We ran r²SCAN+rVV10 on K2GeCl6 (P-3m1) and found that its calculated density is 2.65 g cm⁻³, its ΔE vs. competing phases is 39 meV atom⁻¹ and its cohesive energy Ec is 3.16 eV atom⁻¹.

We ran r2SCAN on ZrBe2H2 (P6/mmm) and found that its formation enthalpy is -0.32 eV atom⁻¹.

When CuZrS2 (P3m1, #156) is calculated with r²SCAN, for the best-conducting or the mean polarisation (remark: above a zero of ε1 at 1.26 eV that is too damped to count), the lowest plasmon energy ħω_p (highest-conductivity or averaged polarization) is 19.66 eV.

When HoAg2Tl (Fm-3m) is calculated with PBEsol (remark: 4f levels left out), the calculated energy band gap is 0.00 eV.

We ran PBEsol on PaAs (Fm-3m) and found that its minimum eigenvalue of the electron-phonon resistivity tensor ρe-ph at room temperature is 8.79 μΩ cm, its maximum-to-minimum directional resistivity ratio is 1.00, its phonon contribution to the electrical resistivity at 77 K (Ziman formula) is 1.63 μΩ cm, its temperature coefficient of resistivity (TCR) due to electron-phonon scattering at room temperature is 0.35 % per K, its Drude scattering time τ at room temperature is 72.6 fs and its Drude plasma frequency ωp from PBEsol is 2.77 eV.

When double perovskite Ba2MgMoO6 is calculated with r²SCAN+rVV10, the compression modulus is 140 GPa.

When W2O5Cl2 (Cmm2, #35) is calculated with r²SCAN+U+rVV10, the volume is 18.5 Å^3/atom.

We ran a learned potential, on a structure that the potential relaxed and DFT didn't on NiBeSi (F-43m, #216) and found that its volume of the MLFF-optimized structure without DFT optimization is 11.82 Å^3/atom, its MLIP formation energy (MLIP-relaxed structure, no DFT relaxation) is -0.208 eV atom⁻¹ and its ΔE_MLIP vs. competing phases (MLIP-relaxed, not DFT-relaxed) is 173 meV atom⁻¹.